Simulation summary

At the PBE level, Sn replacing Mo in CrMoN2 (No. 194) (1/8 substitution) (remark: doubtful) shows a density of states within about 0.4 eV of the Fermi level of 0.596 states/eV per atom.
At the PW91 level, a (0001)-oriented surface of Cd2P2Sr (No. 164) (d_slab = 14.6 Å) shows an ionization energy of 4.20 eV.
According to PBEsol, a (010)-oriented surface of MgS3SeZn3 (No. 8) (d_slab = 5.8 Å) has a mean distance to the nearest neighbour of 2.304 Å, a distance between the film's outermost nuclei of 4.350 Å and a shortest distance between two atoms of 2.234 Å.
According to PET-MAD-S 1.6 (machine-learned potential), Cd replacing Ga (site 2 of 3) in AsGa3P2 (No. 4) (1/12 substitution) has a substitution energy of 1.21 eV.
At the r2SCAN level, Al replacing Si (site 2 of 3) in C2SiW (No. 156) (1/12 substitution) shows a density of states within about 0.4 eV of the Fermi level of 0.322 states/eV per atom.
According to PBEsol, a (100)-oriented film of Ga4Na (roughly 8 angstroms thick) has a work function of 3.90 eV.
According to PBEsol, a (111)-oriented film of Mo (approximately 10 Å thick, with Nb on the outermost Mo sites) has a density of states within about 0.2 eV of the Fermi level of 1.016 states/eV per atom.
According to PBE+U, a (0001)-oriented surface of geikielite (MgO3Ti) (d_slab = 13.9 Å) has an electron affinity of 1.63 eV.
At the PBEsol level, Ga replacing Si in CePd2Si2 (No. 139) ((001)-oriented, in-plane biaxial strain of -1.6%, 1 of 10 sites doped) shows a substitution energy of 0.68 eV.
At the PBE+D3(BJ) level, an atomically thin sheet of BiSbSeTe2 (No. 160) (1 layer thick) shows a formation energy of -0.11 eV per atom.
At the PBE level, neutral antisite Hf on the Zr sublattice in a sheet of ordered Hf0.5Zr0.5S2 (36-atom supercell) shows an electron affinity of 5.23 eV.
At the RPBE level, a neutral Ge-site vacancy in ordered Ge0.5Si0.5O2 (No. 18) (24-atom simulation cell, with respect to the elemental phases) (remark: doubtful: it includes the strain energy of another functional's geometry) shows a formation energy of 8.62 eV.
According to LDA, an atomically thin sheet of PtSSe3Sn (No. 6) (4-layer stack) has a calculated band gap of 0.21 eV.
At the PW91 level, a (100)-oriented surface of Pb3Se2Te (No. 71) (d_slab = 8.9 Å) shows an ionization energy of 4.48 eV.
According to PBEsol, a (11-20)-oriented surface of BiSb (No. 160) (d_slab = 8.9 Å) has a surface energy of 0.38 J/m².
According to SevenNet-0 (machine-learned potential), GeSn2SiO8 (Pmmm) has a formation energy of -1.83 eV per atom.
At the MACE-MPA-0+D3(BJ) (machine-learned potential) level, Lu4S5O (C2) shows a formation energy of -2.39 eV per atom.
According to PBE+D2, a sheet of ScVAs2Cl2 (Pm) (1 layer) (remark: doubtful) has a work function of 5.03 eV.
At the LDA level, a (100)-oriented surface of Ag2CuSn (No. 31) (d_slab = 6.9 Å) shows a density of states within about 0.2 eV of the Fermi level of 0.333 states/eV per atom.
According to PBEsol, TiVMnFe (P4mm) (remark: doubtful) has a density of states within about 0.2 eV of the Fermi level of 0.316 states/eV per atom.
At the r²SCAN+D3(BJ) level, Ti replacing Hf in HfTaTe4 (No. 164) (1/4 substitution) shows a lattice constant a of 3.802 Å, a lattice constant c of 13.57 Å, a mean distance from the doped site to its 6 nearest neighbours of 2.786 Å and a change in volume per atom of -1.415 %.
At the r²SCAN+D3(BJ) level, S4SnZr (No. 10) shows a lattice constant a of 5.896 Å, a lattice constant b of 3.654 Å, a lattice constant c of 6.411 Å, a density of 4.068 g/cm³, a mean distance to the nearest neighbour of 2.553 Å and a β of the conventional cell of 91.54 °.
At the r2SCAN level, Bi replacing Ta in Cl6Cs2Ta (No. 225) (1/4 substitution) (remark: doubtful: the average over energy may be far from the value at the Fermi level itself, and can even change the other way) shows a density of states within about 0.4 eV of the Fermi level of 0.323 states/eV per atom.
At the r2SCAN level, CuHfZr (C2/m) (remark: doubtful: it includes the strain energy of another functional's geometry) shows an energy of mixing from CuZr2 and CuHf2 in the C2/m structure of 6.664 meV/atom.